Q: What does r2SCAN+rVV10 give for CH3CH2OH on clean Au(111) (molecular adsorption, coverage 0.86 nm⁻²) (remark: the real surface's reconstruction is left out)?
A: The closest bonding distance of adsorbate O to surface Au is 2.60 Å and the largest change in carbon-oxygen bond length on adsorption is 0.013 Å.